Computed values

hydrogenated amorphous silicon carbide (a-SiC:H, 42 at.% H, Si40C44H60 cell), reaction Si-C + H2 → Si-H + H-C of one molecule with one Si-C bond, single typical site, bond length 1.89 Å, first shell of target Si: 4 C, of leaving C: 2 H and 2 Si, angles to the bond at C: 105°, 107°, 115° | r2SCAN+rVV10 (remark: the glass is a bond-switching model) | zero-point energy correction to the pre-reaction complex energy (relative to the free gas and the empty glass) 0.08 eV | zero-point energy correction to the reaction energy (relative to the free gas and the empty glass) 0.27 eV